Computed values

formula; space group; theory; reflectivity at 450 nm [%]; reflectivity at 550 nm [%]; reflectivity at 633 nm [%]; reflectivity at 650 nm [%]
NbSrTeO6; P-31c, #163; DFT (r2SCAN); 7; 24; 33; 32
TiIr6Zn5; Cmmm; DFT (r2SCAN); 51; 47; 45; 45